Relaxed structures from a DFT study of these cases:
- a 2-atom Mn cluster on Si(100)-(2×1), with one H on each dimer atom
- a single Mn adatom on Si(100)-(2×1), with one H on each dimer atom
- a 3-atom Mn cluster on Si(100)-(2×1), with one H on each dimer atom

They can include metastable forms and reference structures, such as a clean host or a free molecule. Learned potentials proposed many of the starting structures, and made any amorphous part.

A slab (H24Mn2Si56, net moment 6 μB), relaxed in PBEsol with the first 32 atoms held:
82
Lattice="10.8715 0 0 0 10.8715 0 0 0 28.8" pbc="T T F"
H 0.804 0.807 2.006
H 6.238 0.805 2
H 1.911 1.913 2.006
H 7.349 1.916 2
H 3.522 3.525 2.006
H 8.956 3.523 2
H 4.629 4.631 2.006
H 10.066 4.633 2
H 0.802 6.241 2
H 6.24 6.243 2.006
H 7.347 7.349 2.006
H 1.913 7.351 2
H 3.52 8.959 2
H 8.958 8.961 2.006
H 4.631 10.069 2
H 10.064 10.067 2.006
Si -0.001 0.001 2.928
Si 5.434 0.001 2.928
Si 2.716 2.719 2.928
Si 8.152 2.719 2.928
Si -0.001 5.437 2.928
Si 5.434 5.437 2.928
Si 2.716 8.155 2.928
Si 8.152 8.155 2.928
Si 4.076 1.36 4.287
Si 9.511 1.36 4.287
Si 1.358 4.078 4.287
Si 6.793 4.078 4.287
Si 4.076 6.796 4.287
Si 9.511 6.796 4.287
Si 1.358 9.514 4.287
Si 6.793 9.514 4.287
Si 8.125 0.031 5.647
Si 5.465 2.692 5.648
Si 10.84 2.744 5.649
Si 8.177 5.406 5.65
Si 2.672 5.454 5.616
Si 0.015 8.11 5.616
Si 5.409 8.211 5.626
Si 2.773 10.847 5.626
Si 1.38 1.362 6.905
Si 4.072 4.082 6.91
Si 6.795 6.818 6.905
Si 9.515 9.51 6.91
Si 6.769 1.335 7.099
Si 9.502 4.069 7.099
Si 1.324 6.762 7.072
Si 4.043 9.481 7.142
Mn 3.787 7.09 7.168
Mn 1.651 9.225 7.168
Si 10.856 0.031 8.221
Si 2.72 2.726 8.238
Si 5.465 5.422 8.221
Si 8.16 8.159 8.238
Si 8.138 2.705 8.471
Si 0.003 5.441 8.477
Si 5.401 10.839 8.488
Si 2.419 7.858 8.925
Si 9.585 1.3 9.742
Si 4.005 1.436 9.718
Si 1.454 4.034 9.719
Si 6.734 4.152 9.743
Si 9.467 6.892 9.719
Si 6.87 9.444 9.718
Si 4.22 6.702 9.794
Si 1.264 9.658 9.795
Si 0.501 2.269 10.94
Si 4.952 3.193 10.949
Si 7.702 5.94 10.94
Si 8.626 10.391 10.949
Si 2.2 0.589 10.962
Si 3.276 4.888 10.954
Si 6.022 7.639 10.962
Si 10.322 8.714 10.954
H 0.095 2.665 12.334
H 5.361 2.784 12.338
H 8.098 5.533 12.334
H 8.217 10.799 12.338
H 2.568 0.196 12.367
H 2.893 5.269 12.359
H 5.629 8.007 12.367
H 10.703 8.331 12.359

A slab (H24Mn2Si56, net moment 6 μB), relaxed in rev-vdW-DF2 with the first 32 atoms held:
82
Lattice="10.8715 0 0 0 10.8715 0 0 0 28.8" pbc="T T F"
H 0.804 0.807 2.006
H 6.238 0.805 2
H 1.911 1.913 2.006
H 7.349 1.916 2
H 3.522 3.525 2.006
H 8.956 3.523 2
H 4.629 4.631 2.006
H 10.066 4.633 2
H 0.802 6.241 2
H 6.24 6.243 2.006
H 7.347 7.349 2.006
H 1.913 7.351 2
H 3.52 8.959 2
H 8.958 8.961 2.006
H 4.631 10.069 2
H 10.064 10.067 2.006
Si -0.001 0.001 2.928
Si 5.434 0.001 2.928
Si 2.716 2.719 2.928
Si 8.152 2.719 2.928
Si -0.001 5.437 2.928
Si 5.434 5.437 2.928
Si 2.716 8.155 2.928
Si 8.152 8.155 2.928
Si 4.076 1.36 4.287
Si 9.511 1.36 4.287
Si 1.358 4.078 4.287
Si 6.793 4.078 4.287
Si 4.076 6.796 4.287
Si 9.511 6.796 4.287
Si 1.358 9.514 4.287
Si 6.793 9.514 4.287
Si 2.686 5.446 5.631
Si 0.008 8.123 5.631
Si 5.415 8.197 5.649
Si 2.76 10.854 5.649
Si 8.125 0.031 5.662
Si 5.465 2.692 5.662
Si 10.839 2.745 5.663
Si 8.178 5.406 5.663
Si 1.377 1.373 6.942
Si 4.079 4.078 6.946
Si 6.806 6.815 6.942
Si 9.512 9.517 6.946
Si 6.773 1.339 7.127
Si 9.501 4.068 7.124
Si 1.31 6.748 7.069
Si 4.064 9.502 7.162
Mn 3.747 7.129 7.27
Mn 1.69 9.185 7.27
Si 10.861 0.031 8.271
Si 2.724 2.731 8.286
Si 5.464 5.428 8.272
Si 8.164 8.162 8.286
Si 8.141 2.708 8.508
Si 0.006 5.444 8.511
Si 5.409 10.848 8.537
Si 2.32 7.758 9.058
Si 9.588 1.31 9.798
Si 4.01 1.441 9.778
Si 1.467 4.052 9.776
Si 6.744 4.154 9.798
Si 9.485 6.905 9.776
Si 6.874 9.448 9.778
Si 4.232 6.714 9.871
Si 1.276 9.671 9.871
Si 2.206 0.604 11.046
Si 0.497 2.296 11.011
Si 4.975 3.184 11.027
Si 3.293 4.894 11.039
Si 7.729 5.935 11.011
Si 6.037 7.644 11.046
Si 10.328 8.732 11.039
Si 8.617 10.413 11.027
H 2.587 0.212 12.447
H 0.075 2.705 12.396
H 5.401 2.755 12.403
H 2.89 5.273 12.438
H 8.138 5.513 12.396
H 5.646 8.025 12.447
H 10.706 8.329 12.438
H 8.188 10.839 12.403

A slab (H24Mn3Si56, net moment 11 μB), relaxed in r2SCAN+rVV10 with the first 32 atoms held:
83
Lattice="10.8715 0 0 0 10.8715 0 0 0 28.8" pbc="T T F"
H 0.804 0.807 2.006
H 6.238 0.805 2
H 1.911 1.913 2.006
H 7.349 1.916 2
H 3.522 3.525 2.006
H 8.956 3.523 2
H 4.629 4.631 2.006
H 10.066 4.633 2
H 0.802 6.241 2
H 6.24 6.243 2.006
H 7.347 7.349 2.006
H 1.913 7.351 2
H 3.52 8.959 2
H 8.958 8.961 2.006
H 4.631 10.069 2
H 10.064 10.067 2.006
Si -0.001 0.001 2.928
Si 5.434 0.001 2.928
Si 2.716 2.719 2.928
Si 8.152 2.719 2.928
Si -0.001 5.437 2.928
Si 5.434 5.437 2.928
Si 2.716 8.155 2.928
Si 8.152 8.155 2.928
Si 4.076 1.36 4.287
Si 9.511 1.36 4.287
Si 1.358 4.078 4.287
Si 6.793 4.078 4.287
Si 4.076 6.796 4.287
Si 9.511 6.796 4.287
Si 1.358 9.514 4.287
Si 6.793 9.514 4.287
Si 10.856 2.716 5.631
Si 2.717 5.45 5.642
Si 8.149 5.423 5.632
Si 0.011 8.155 5.642
Si 5.406 8.176 5.648
Si 2.738 10.845 5.648
Si 8.133 0.032 5.652
Si 5.466 2.7 5.652
Si 1.358 1.346 6.935
Si 4.104 4.086 6.945
Si 6.779 6.797 6.936
Si 9.519 9.542 6.945
Si 9.478 4.044 7.012
Si 1.394 6.832 7.035
Si 6.798 1.364 7.104
Si 4.07 9.508 7.093
Si 2.737 2.706 8.223
Si 8.139 8.175 8.224
Si 0.002 0.02 8.296
Si 5.453 5.441 8.296
Si 10.861 5.428 8.291
Si 8.166 2.733 8.526
Si 2.711 8.149 8.51
Si 5.432 10.869 8.484
Si 1.387 3.999 9.633
Si 9.432 6.825 9.634
Si 4 1.429 9.725
Si 6.862 9.438 9.726
Si 9.658 1.351 9.821
Si 6.785 4.225 9.821
Si 4.141 6.73 9.783
Si 1.292 9.58 9.782
Mn 9.771 4.337 10.395
Si 4.961 3.201 10.942
Si 3.221 4.851 10.875
Si 10.285 8.66 10.875
Si 8.634 10.399 10.943
Si 2.212 0.519 10.965
Si 5.953 7.65 10.966
Si 0.575 2.28 11.16
Si 7.713 6.013 11.161
Mn 0.919 4.501 12.054
Mn 9.935 6.356 12.055
H 10.053 4.616 12.214
H 2.65 0.13 12.339
H 2.671 5.139 12.319
H 5.564 8.088 12.34
H 10.573 8.111 12.319
H 5.246 2.84 12.363
H 8.273 10.684 12.363
H 0.666 6.102 12.694

A slab (H24Mn3Si56, net moment 11 μB), relaxed in PBEsol with the first 32 atoms held:
83
Lattice="10.8715 0 0 0 10.8715 0 0 0 28.8" pbc="T T F"
H 0.804 0.807 2.006
H 6.238 0.805 2
H 1.911 1.913 2.006
H 7.349 1.916 2
H 3.522 3.525 2.006
H 8.956 3.523 2
H 4.629 4.631 2.006
H 10.066 4.633 2
H 0.802 6.241 2
H 6.24 6.243 2.006
H 7.347 7.349 2.006
H 1.913 7.351 2
H 3.52 8.959 2
H 8.958 8.961 2.006
H 4.631 10.069 2
H 10.064 10.067 2.006
Si -0.001 0.001 2.928
Si 5.434 0.001 2.928
Si 2.716 2.719 2.928
Si 8.152 2.719 2.928
Si -0.001 5.437 2.928
Si 5.434 5.437 2.928
Si 2.716 8.155 2.928
Si 8.152 8.155 2.928
Si 4.076 1.36 4.287
Si 9.511 1.36 4.287
Si 1.358 4.078 4.287
Si 6.793 4.078 4.287
Si 4.076 6.796 4.287
Si 9.511 6.796 4.287
Si 1.358 9.514 4.287
Si 6.793 9.514 4.287
Si 10.858 2.712 5.628
Si 2.721 5.448 5.637
Si 8.145 5.425 5.628
Si 0.009 8.159 5.637
Si 5.404 8.18 5.645
Si 2.742 10.842 5.645
Si 8.13 0.036 5.651
Si 5.469 2.697 5.652
Si 1.355 1.337 6.929
Si 4.105 4.084 6.94
Si 6.771 6.794 6.93
Si 9.517 9.543 6.94
Si 9.466 4.033 6.998
Si 1.414 6.852 7.017
Si 6.803 1.369 7.108
Si 4.077 9.515 7.091
Si 2.742 2.693 8.212
Si 10.867 5.433 8.223
Si 8.127 8.18 8.212
Si 10.87 0.018 8.295
Si 5.452 5.437 8.295
Si 5.435 0.002 8.487
Si 8.17 2.736 8.539
Si 2.722 8.16 8.508
Si 1.367 4 9.572
Si 9.434 6.805 9.572
Si 3.997 1.429 9.726
Si 6.862 9.435 9.726
Si 9.664 1.356 9.819
Si 6.79 4.231 9.819
Si 4.141 6.729 9.775
Si 1.291 9.58 9.775
Mn 9.803 4.37 10.225
Si 3.187 4.854 10.84
Si 10.288 8.625 10.84
Si 4.942 3.223 10.927
Si 8.656 10.38 10.927
Si 2.188 0.539 10.952
Si 5.973 7.626 10.951
Si 0.554 2.301 11.153
Si 7.734 5.992 11.153
Mn 0.915 4.547 11.888
Mn 9.98 6.353 11.888
H 10.052 4.619 11.999
H 2.625 0.149 12.339
H 2.559 5.165 12.287
H 10.598 7.998 12.287
H 5.583 8.063 12.339
H 5.213 2.868 12.364
H 8.301 10.651 12.364
H 0.572 6.01 12.729

A slab (H24Mn3Si56, net moment 11 μB), relaxed in rev-vdW-DF2 with the first 32 atoms held:
83
Lattice="10.8715 0 0 0 10.8715 0 0 0 28.8" pbc="T T F"
H 0.804 0.807 2.006
H 6.238 0.805 2
H 1.911 1.913 2.006
H 7.349 1.916 2
H 3.522 3.525 2.006
H 8.956 3.523 2
H 4.629 4.631 2.006
H 10.066 4.633 2
H 0.802 6.241 2
H 6.24 6.243 2.006
H 7.347 7.349 2.006
H 1.913 7.351 2
H 3.52 8.959 2
H 8.958 8.961 2.006
H 4.631 10.069 2
H 10.064 10.067 2.006
Si -0.001 0.001 2.928
Si 5.434 0.001 2.928
Si 2.716 2.719 2.928
Si 8.152 2.719 2.928
Si -0.001 5.437 2.928
Si 5.434 5.437 2.928
Si 2.716 8.155 2.928
Si 8.152 8.155 2.928
Si 4.076 1.36 4.287
Si 9.511 1.36 4.287
Si 1.358 4.078 4.287
Si 6.793 4.078 4.287
Si 4.076 6.796 4.287
Si 9.511 6.796 4.287
Si 1.358 9.514 4.287
Si 6.793 9.514 4.287
Si 10.857 2.715 5.641
Si 8.148 5.424 5.641
Si 8.134 0.033 5.665
Si 5.466 2.7 5.665
Si 2.719 5.447 5.652
Si 0.009 8.157 5.652
Si 5.406 8.177 5.658
Si 2.739 10.845 5.658
Si 1.356 1.342 6.954
Si 9.476 4.043 7.026
Si 4.102 4.084 6.969
Si 1.399 6.838 7.047
Si 6.776 6.794 6.955
Si 9.517 9.54 6.969
Si 6.804 1.371 7.126
Si 4.074 9.512 7.11
Si 0.001 0.02 8.328
Si 2.736 2.697 8.255
Si 5.453 5.44 8.329
Si 10.864 5.431 8.303
Si 8.13 8.174 8.256
Si 5.436 0.002 8.51
Si 2.713 8.152 8.533
Si 8.175 2.742 8.565
Si 1.378 3.989 9.664
Si 9.422 6.816 9.664
Si 4.004 1.425 9.768
Si 4.137 6.733 9.817
Si 6.858 9.442 9.768
Si 1.295 9.576 9.817
Si 9.668 1.36 9.864
Si 6.793 4.234 9.864
Mn 9.804 4.37 10.348
Si 3.211 4.856 10.919
Si 10.29 8.649 10.919
Si 2.218 0.509 11.018
Si 4.965 3.205 10.989
Si 5.942 7.656 11.018
Si 8.638 10.403 10.989
Si 0.562 2.268 11.251
Si 7.701 6.001 11.251
Mn 0.912 4.523 12.029
Mn 9.956 6.35 12.03
H 10.036 4.603 12.131
H 2.675 0.098 12.391
H 5.252 2.837 12.418
H 2.627 5.146 12.366
H 5.53 8.114 12.391
H 10.581 8.066 12.366
H 8.27 10.69 12.418
H 0.567 6.004 12.873
